Simulation summary

Task: estimate the MACE-MPA-0 (machine-learned potential) result for rhombohedral Ag2SiTeO6 (R3, #146).
Answer: frequency of the lowest Γ-point optical mode (negative values denote imaginary frequencies) 72.23 cm^-1

Q: What does PBEsol give for tetragonal VFe2 (I4/mmm, #139) (remark: doubtful)?
A: The volume per atom is 11 Å³/atom.

Task: estimate the LAK result for cubic Nb6IrPt (Pm-3, #200) (remark: doubtful: it includes the strain energy of another functional's geometry).
Answer: formation energy referenced to the Pm-3n phases of Nb3Pt and Nb3Ir -0.396 meV per atom

Q: What does PBEsol give for orthorhombic ordered NaIn0.5Ga0.5H2 (Amm2, #38) (uniaxial strain ∥ [001]: +1.6%)?
A: The strain energy is 0.453 meV per atom and the uniaxial normal stress (compression negative) is 0.572 GPa.

Task: estimate the HSE06 result for tetragonal NbGeP (P4/nmm, #129).
Answer: calculated energy gap 0.0 eV

Task: estimate the G0W0+BSE result for cubic aluminium tantalate (F-43m, #216).
Answer: lowest direct exciton binding energy 2.163 eV, lowest bright exciton energy 5.983 eV and 589 nm refractive index with excitonic contributions included 1.549

Task: estimate the PBEsol result for Ba2HFI2 (P-4m2) (+1.6% uniaxial strain along [110], other dimensions held).
Answer: frequency of the lowest Γ-point optical mode (negative values denote imaginary frequencies) 62.25 cm^-1, direction-averaged optical dielectric constant 4.329 and polarization-averaged long-wavelength refractive index 2.080

Task: estimate the HSE06 result for trigonal ordered Mg0.375Zn0.625O (P3m1, #156).
Answer: calculated minimum direct energy gap 3.088 eV